Computed values

O1 Sc4 (space group Pm-3m, no. 221) by r2SCAN → R(450 nm) 40 %, R(550 nm) 49 %, R(633 nm) 52 %, R(650 nm) 51 %
Rh1 Sn4 Sr1 (space group Cmcm, no. 63) by r2SCAN → R(450 nm) 57 %, R(550 nm) 61 %, R(633 nm) 65 %, R(650 nm) 65 %
CaPd3PtB (space group P6/mmm) by r2SCAN → R(450 nm) 50 %, R(550 nm) 53 %, R(633 nm) 54 %, R(650 nm) 54 %
Al4 Cu5 Zn1 (space group P4/mmm, no. 123) by r2SCAN → R(450 nm) 73 %, R(550 nm) 74 %, R(633 nm) 71 %, R(650 nm) 71 %
B2 MgTl (space group Pm-3m, no. 221) by r2SCAN → R(450 nm) 75 %, R(550 nm) 28 %, R(633 nm) 93 %, R(650 nm) 94 %
Ag2 Al1 Ca2 (space group C2/m, no. 12) by r2SCAN → R(450 nm) 67 %, R(550 nm) 68 %, R(633 nm) 70 %, R(650 nm) 70 %
Fe5 Ni2 (space group I4/mmm, no. 139) by r2SCAN → R(450 nm) 54 %, R(550 nm) 59 %, R(633 nm) 61 %, R(650 nm) 61 %
Cd3 Ge2 Pd1 Y3 (space group P-62m, no. 189) by r2SCAN → R(450 nm) 52 %, R(550 nm) 44 %, R(633 nm) 49 %, R(650 nm) 49 %
Ga3 Ru1 Sc3 (space group C2/m, no. 12) by r2SCAN → R(450 nm) 46 %, R(550 nm) 51 %, R(633 nm) 54 %, R(650 nm) 54 %
Ag4AuIn (space group Cmmm) by r2SCAN → R(450 nm) 72 %, R(550 nm) 78 %, R(633 nm) 85 %, R(650 nm) 86 %
Au1 N1 Sc2 (space group Cmcm, no. 63) by r2SCAN → R(450 nm) 42 %, R(550 nm) 40 %, R(633 nm) 37 %, R(650 nm) 38 %
C2 Ga1 Hf4 Sn1 (space group P-6m2, no. 187) by r2SCAN → R(450 nm) 47 %, R(550 nm) 47 %, R(633 nm) 53 %, R(650 nm) 54 %
Bi1 Mg2 Rh3 (space group P-3m1, no. 164) by r2SCAN → R(450 nm) 49 %, R(550 nm) 56 %, R(633 nm) 54 %, R(650 nm) 53 %
K3Ag2PdCl9 (space group P-3m1) by r2SCAN+rVV10 → R(450 nm) 13 %, R(550 nm) 33 %, R(633 nm) 41 %, R(650 nm) 43 %
Ti5Re24 (space group I-43m) by r2SCAN → R(450 nm) 57 %, R(550 nm) 62 %, R(633 nm) 62 %, R(650 nm) 62 %
KTlAsSe3 (space group Pmmn) by r2SCAN+rVV10 → R(450 nm) 22 %, R(550 nm) 23 %, R(633 nm) 21 %, R(650 nm) 20 %
Ag3 Ga2 Mg1 (space group Cmmm, no. 65) by r2SCAN → R(450 nm) 70 %, R(550 nm) 72 %, R(633 nm) 75 %, R(650 nm) 76 %
Mg6 S8 Sc1 (space group Fm-3m, no. 225) by r2SCAN → R(450 nm) 14 %, R(550 nm) 11 %, R(633 nm) 9 %, R(650 nm) 8 %
Ni5 P1 Sc1 (space group P4/mmm, no. 123) by r2SCAN → R(450 nm) 52 %, R(550 nm) 58 %, R(633 nm) 65 %, R(650 nm) 64 %
CaRu4P12 skutterudite by r2SCAN → R(450 nm) 44 %, R(550 nm) 39 %, R(633 nm) 35 %, R(650 nm) 34 %
Sc2AgAl2 (space group C2/m) by r2SCAN → R(450 nm) 42 %, R(550 nm) 48 %, R(633 nm) 56 %, R(650 nm) 57 %
Al1 Hf5 Pb2 (space group I4/mcm, no. 140) by r2SCAN → R(450 nm) 47 %, R(550 nm) 43 %, R(633 nm) 48 %, R(650 nm) 49 %
Ag3 Al1 Sr2 (space group Cm, no. 8) by r2SCAN → R(450 nm) 59 %, R(550 nm) 66 %, R(633 nm) 63 %, R(650 nm) 63 %
Ga3 Pt2 Sr3 (space group Cmcm, no. 63) by r2SCAN → R(450 nm) 44 %, R(550 nm) 48 %, R(633 nm) 52 %, R(650 nm) 54 %
CaCoB4 (space group Pbam) by r2SCAN → R(450 nm) 41 %, R(550 nm) 46 %, R(633 nm) 44 %, R(650 nm) 44 %
eta-TiNi3 (space group P63/mmc, no. 194) by r2SCAN → R(450 nm) 69 %, R(550 nm) 67 %, R(633 nm) 65 %, R(650 nm) 64 %
La4AuAl12 (space group Im-3m) by r2SCAN → R(450 nm) 62 %, R(550 nm) 65 %, R(633 nm) 62 %, R(650 nm) 63 %
C3 Ni5 Tb2 (space group P4/mbm, no. 127) by r2SCAN → R(450 nm) 40 %, R(550 nm) 44 %, R(633 nm) 52 %, R(650 nm) 53 %
Al2 Hf3 (space group P42/mnm, no. 136) by r2SCAN → R(450 nm) 40 %, R(550 nm) 45 %, R(633 nm) 51 %, R(650 nm) 53 %
Bi1 Sr1 (space group P4/mmm, no. 123) by r2SCAN+rVV10 → R(450 nm) 25 %, R(550 nm) 48 %, R(633 nm) 52 %, R(650 nm) 52 %
Fr3MnH6 (space group Fm-3m) by r2SCAN → R(450 nm) 10 %, R(550 nm) 7 %, R(633 nm) 6 %, R(650 nm) 6 %
Ag5Au6Al (space group Cmmm) by r2SCAN → R(450 nm) 51 %, R(550 nm) 77 %, R(633 nm) 88 %, R(650 nm) 89 %